Computed values

formula, case, method, remark, log10(A/s⁻¹) at 900 °C (ZPE term included in A)
non-crystalline GeS2, "reaction Ge-S + NH3 → Ge-NH2 + H-S of one molecule with one Ge-S bond, site selected as typical, Ge–S distance 2.23 Å, first shell of 4 S for the attacked Ge and 2 Ge for the leaving S, Ge–S–Ge = 109°", transition-state theory on r2SCAN+rVV10, not checked against measurements; a learned potential made the glass; a higher saddle may lie on the way; no tunnelling or back reaction, 13.7